Calculated properties

HSE06 + one-dimensional multiphonon theory run on beta-silicon nitride (P6₃/m), interstitial oxygen complexed with interstitial oxygen (Oᵢ–Oᵢ), net spin moment: 1 μB for charge -1, 0 μB for charge -2 (remark: from an extrapolated curve; other routes probably dominate; such values missed their lab check badly, and real capture can be far faster) finished: direct multiphonon hole capture cross-section at 300 K, charge state -2 = 3.1e-15 cm², direct multiphonon hole capture cross-section at 150 K, charge state -2 = 3.6e-15 cm², direct multiphonon hole capture cross-section at 450 K, charge state -2 = 3.7e-15 cm², direct multiphonon hole capture coefficient at 300 K for the defect in charge state -2 = 3.6e-08 cm³/s, local Arrhenius activation energy of the cross-section for capturing a hole at charge -2, near 300 K = 0.01 eV
DD-r²SCAN + one-dimensional multiphonon theory with HSE06 coupling run on 3C-silicon carbide (F4̄3m), vanadium on the silicon site, net spin moment: 0 μB for charge +1, 1 μB for charge 0 (remark: other routes probably dominate; such values missed their lab check badly, and real capture can be far faster) finished: direct multiphonon electron capture cross-section at 300 K, charge state +1 = 3.1e-24 cm², direct multiphonon hole capture cross-section at 300 K, charge state 0 = 3.6e-24 cm²